ordered Sn0.5Si0.5O2 [No. 3] by MACE-MPA-0 (machine-learned potential) -> frequency of the lowest Γ-point optical mode (negative values denote imaginary frequencies) 42.34 cm-1